r2SCAN+rVV10 run on initially clean Cu(100) after adsorption of 15.8 N atoms per nm², 1.01 nm² cell (remark: a rebuilt layer, which a real surface needn't reach; from a provisional projection) finished: mean ICOHP of the intact back bonds to Cu before the modification (surface Cu bonded to 2 N of the added atoms) = -0.91 eV, mean ICOHP of the intact back bonds to Cu after the modification (surface Cu bonded to 2 N of the added atoms) = -0.50 eV